{"compound": "RbNaCd2P2", "space_group": "P4mm", "method": "DFT (PBEsol)", "elastic stiffness c33 [GPa]": 27.45, "elastic stiffness c44 [GPa]": 10.26, "Hill-averaged Poisson ratio": 0.264, "longitudinal sound velocity vl (polycrystalline) [km s⁻¹]": 3.283, "transverse wave speed cT in a polycrystalline solid [km s⁻¹]": 1.860, "ΘD (elastic) [K]": 210.0}